Calculated properties

hybrid DFT (HSE06) gives oxygen vacancy near the a-HfO$_2$/a-Al$_2$O$_3$ interface (layer: amorphous Al$_2$O$_3$, distance from interface 1: 3.0 Å, bonded atoms: 3 Al) (remark: one site in one model; a lower structure may be missing; this method missed its lab check) a +2/0 CTL referenced to the VBM of amorphous HfO$_2$ of 4.31 eV, an E$_c$ − E(+2/0), amorphous HfO$_2$ of 1.24 eV, a +2/0 CTL referenced to the VBM of amorphous Al$_2$O$_3$ of 4.35 eV and an E$_c$ − E(+2/0), amorphous Al$_2$O$_3$ of 1.09 eV. r²SCAN+rVV10 predicts that the ZrN(100)-supported Fe_6 cluster (bare support) (energetically best arrangement flat on the substrate) (remark: its magnetic state differs between methods; the flat form isn't level) has a closest Fe···Fe contact within the cluster of 2.34 Å, a nearest-neighbor distance to a surface N atom of 1.92 Å, a Bader charge transfer from the cluster to the support (positive when the cluster loses electrons) of -0.59 e, a μ$_{spin}$(cluster), Hirshfeld of 18.6 Bohr magnetons and an E$_{adh}$, frozen free-cluster reference (positive = bound) of 10.13 eV. r²SCAN+rVV10 gives the etch step (*N)2(*NH)Si(NH2) + HF(g) + NH3(g) → (*N)2SiF(NH2)···*NH2 + NH3(g) (HF adding across the Si-N back bond (to *NH), with NH3 as the proton's relay) on non-crystalline Si$_3$N$_4$ with surface concentrations [NH$_2$] = 4.3 nm⁻² and [NH] = 4.3 nm⁻² (Si site (starting bonds N 1.71, N 1.71, N 1.81, N 1.85 Å), cell area 1.16 nm²) (remark: this method missed its lab check on barriers; a higher saddle may lie on the way; a lower path may exist; its edge-sharing tetrahedra may be unusually reactive; one patch of a glass that a learned potential made; one site of one small amorphous model; other bonds change too; the saddle covers only a later part of the step; the surface is metastable, as it has a lower form) a barrier height ΔE‡ above the adsorbed pre-reaction complex of 0.90 eV and a TS energy relative to isolated reactants of -0.69 eV. rev-vdW-DF2//r²SCAN+rVV10 predicts that the reaction Sc(NMe2)3* → Sc vacancy + Sc(NMe2)3(g) at a top Sc atom (originally bonded to 6 F) on ScF$_3$ (100) facet at its site of sixfold coordination (1.62 nm² slab cell) (remark: not checked against measurements; a state may be metastable; includes a rearrangement of the surface; the vacancy's form may be peculiar to r2SCAN+rVV10) has a ΔE$_{des}$ of the etch product of 3.73 eV.